DFT results

According to transition-state theory on rev-vdW-DF2//r²SCAN+rVV10, bis(ethylcyclopentadienyl)ruthenium adsorbed on TiN(111) + 1 ML O (next-layer N sites) + 1/3 ML H (on O) (0.93 nm² surface unit cell) (remark: not checked against measurements; crowded by its periodic images) has an Arrhenius activation energy Ea,des for desorption of the intact molecule, T = 250 °C of 1.01 eV, a log10 of the rate constant for non-dissociative desorption in s⁻¹ at 150 °C of 5.6, a log10 of the rate constant for non-dissociative desorption in s⁻¹ at 250 °C of 7.9, a log10 of the rate constant for non-dissociative desorption in s⁻¹ at 350 °C of 9.4 and a log10 of the rate constant for non-dissociative desorption in s⁻¹ at 450 °C of 10.5.
According to vdW-DF2, AlMe2(OiPr) adsorbed on Ir(111), with a quarter layer of O in fcc hollows (2×2) (coverage 0.98 per nm², intact) (remark: at best metastable, as a reacted form is lower in r2SCAN+rVV10) has a closest bonding distance of adsorbate Al to surface O of 1.90 Å.
At the transition-state theory on rev-vdW-DF2//r²SCAN+rVV10 level, the etch step (*O)3Si(CF3) + HF(g) → (*O)2SiF(CF3) + *OH (HF breaking the Si-O back bond) on (101)-oriented α-cristobalite SiO2 with 4.9 single surface silanol groups per square nanometer (1.63 nm² supercell) (remark: r2SCAN+rVV10 missed its lab check on barriers) shows a log10 of the rate of passage through the TS in s⁻¹ per free site from the gas-phase reactant at 1 Torr and 25 °C of -12.5, a log10 of the rate of passage through the TS in s⁻¹ per free site from the gas-phase reactant at 1 Torr and 250 °C of -6.2, a log10 of the rate of passage through the TS in s⁻¹ per free site from the gas-phase reactant at 1 Torr and 600 °C of -2.7, a base-10 logarithm of the first-order rate constant in s⁻¹ for reaction of the adsorbed reactant at 25 °C of -9.5, a base-10 logarithm of the first-order rate constant in s⁻¹ for reaction of the adsorbed reactant at 250 °C of -0.2 and a base-10 logarithm of the first-order rate constant in s⁻¹ for reaction of the adsorbed reactant at 600 °C of 4.7.
According to HSE06, Mo substituting for Sc in monoclinic ScAl7N8 (Cm) (ordered phase of the alloy) has an emission bandwidth at 300 K for electron capture by a center of charge +2 of 0.65 eV.
At the HSE06 level, Ti on W's site beside O on Se's site in free-standing monolayer 2H-WSe2 (remark: not checked against measurements) shows a formation energy when neutral (from hcp Ti, O2 gas, bcc W and solid Se) of -2.40 eV.
At the r²SCAN+rVV10 level, a cluster of 2 Ti atoms on the bare AlN(10-10) surface (lowest-energy flat-lying configuration) shows a shortest Ti-Ti distance in the cluster of 2.97 Å, a nearest-neighbor distance to a surface N atom of 2.03 Å, a sum of the Bader charges of the cluster atoms of 1.63 e, a net Hirshfeld spin moment of the cluster of 3.6 Bohr magnetons and an adhesion energy of the cluster to the support, without cluster relaxation energy (positive = attractive) of 5.88 eV.
At the r²SCAN ΔSCF on HSE06 geometries level, an O atom (bonded to 1 Ga at 1.82 Å and 2 Zn at 1.84 to 1.94 Å; 1.3 Å into the amorphous InGa3Zn2O8 from the interface) in a stack of a-HfO2 on a-InGa3Zn2O8 (remark: atoms' shifts narrowly missed their lab check; one small model of the interface) shows an O 1s core-level shift with respect to the mean binding energy in the a-InGa3Zn2O8 interior of -0.98 eV.
According to HSE06-D3//r²SCAN+rVV10, AlCl3 on clean NiO(100) (undissociated, 0.73 molecules/nm²) (remark: not checked against measurements; no Hubbard U) has an E_ads (vs. ½ Al2Cl6) of -2.46 eV.
At the RPBE on rescaled PBEsol geometries level, the [001] step on the (110) surface of cubic RuAl (ruthenium aluminide) (Pm-3m) (unreconstructed monolayer-high step on vicinal (320) with 10.5 Å wide terraces, second most favorable edge termination in PBEsol at the midpoint of the chemical potential range, 8-fold Ru as its least coordinated atom, Al-deficient by 0.5 atoms per step repeat compared with bulk plus terraces) (remark: the same calculation in r2SCAN+rVV10 missed its lab check; the unreconstructed terrace may be unstable against steps) shows an E_step per period (μ halfway between the pure-element limits) of 1143 meV, a step energy per unit length at chemical potentials midway between the pure-element limits of 378.5 meV/Å, a step energy per repeat unit under Ru-rich conditions (Δμ_Ru = 0 relative to elemental Ru) of 828 meV and a step energy per repeat unit under Al-rich conditions (Δμ_Al = 0 relative to elemental Al) of 1458 meV.
According to HSE06, C on O's site next to F on O's site in beta-Ga2O3 (C2/m) (charge 0, spin 1/2, on the O site with 3 Ga at a mean 1.91 Å and the O site with 3 Ga at a mean 1.87 Å, about C1 symmetry, nucleus: O with 3 Ga at 1.87 to 1.93 Å, 3.04 Å from the atom with the most spin) (remark: this charge is never the stable one) has an oxygen-17 hyperfine interaction tensor eigenvalue closest to zero of -3.71 MHz, an intermediate-magnitude principal value of the ¹⁷O hyperfine tensor of -3.88 MHz, a largest-magnitude principal value of the ¹⁷O hyperfine tensor of -10.6 MHz and a core-polarisation term of the isotropic ¹⁷O HFCC of 1.53 MHz.
At the transition-state theory on RPBE//r²SCAN+rVV10 level, the reaction AsH3(g) → AsH2* + H* (dissociative adsorption; AsH2 goes to the Ga atom and H to the P atom) at two bonded surface atoms (bare Ga and bare P) on bare GaP(110) (1.25 nm² surface cell) (remark: r2SCAN+rVV10 missed its lab check on barriers) shows a lg(r/s⁻¹) per vacant site for reaction from the gas phase at 400 °C and 1 Torr of -4.5, a lg(r/s⁻¹) per vacant site for reaction from the gas phase at 550 °C and 1 Torr of -3.1 and a lg(r/s⁻¹) per vacant site for reaction from the gas phase at 700 °C and 1 Torr of -2.2.
At the scalar-relativistic PBE0 level, the isolated neutral Co–In diatomic system (b = 0 trajectory on the lowest electronic state found, as a function of relative translational energy) (remark: not checked against measurements) shows an internuclear separation at closest approach for E = 1000 eV of 0.613 Å and an internuclear separation at closest approach for E = 3000 eV of 0.4406 Å.
At the LAK on r²SCAN geometries level, an O atom (neighbours Zn at 1.96 Å (which has 4 O), Zn at 1.98 Å (4 O), Zn at 2.13 Å (4 O), In at 2.17 Å (5 O); 2.84 Å from the defect) at an O vacancy (charge 0; the missing O was bonded to 4 Zn; nearest metals Zn at 1.7 Å, Zn at 1.9 Å, Zn at 2.1 Å, Zn at 2.8 Å and Zn at 2.9 Å) in amorphous ternary oxide containing indium and zinc in a mole ratio of 1 to 5 (remark: such values missed their lab check; a learned potential made the glass; it may ionize in a larger cell; the sign means little, as η is near 1) shows a C_Q (e²qQ/h) of ¹⁷O of -4.07 MHz and an electric-field-gradient (EFG) asymmetry η of 0.99.
At the a collision-limit estimate on ωB97M-V//PBE0-D3(BJ) level, the gas-phase reaction GaCl2(NHiPr) → GaCl2 + NHiPr (remark: not checked against measurements) shows an upper-bound log10 k(p→∞) at 200 °C, with k in s⁻¹ of -17.2, an upper-bound log10 k(p→∞) at 300 °C, with k in s⁻¹ of -10.7 and an upper-bound log10 k(p→∞) at 400 °C, with k in s⁻¹ of -6.1.
According to r²SCAN+rVV10 on rev-vdW-DF2 geometries, single K atom on freestanding 1H-TaS2 monolayer with one S vacancy in the top S layer (remark: not checked against measurements; noisy, as this method makes the sheet falsely magnetic) has a permeation barrier through the sheet from the upper side, relative to the adsorption site where the atom lands of 6.84 eV and a penetration barrier from below, relative to the landing site of 6.91 eV.
At the r²SCAN ΔSCF level, Sb substituting for Ga in ZB gallium(III) arsenide (charge +2, atom: Ga with 4 As at 2.44 to 2.50 Å, 4.1 Å from the defect) (remark: such values missed their lab check, which had only other elements; one k-point can split like atoms by about 0.3 eV) shows a binding-energy shift of the Ga 2p photoemission peak from its position in the defect-free material of 0.52 eV, an initial-state contribution to the Ga 2p core-level shift relative to the perfect crystal of 0.53 eV and a final-state contribution to the Ga 2p core-level shift relative to the perfect crystal of -0.01 eV.